DFT results

## *CH₂C(C)C(C)CHO + *O → *CH₂C(C)C(C)CO + *OH on Ru(0001)
r2SCAN+rVV10//rev-vdW-DF2 results
remark: the same calculation in rev-vdW-DF2 missed its lab check
activation energy Ea (reference: reactants adsorbed separately): 1.94 eV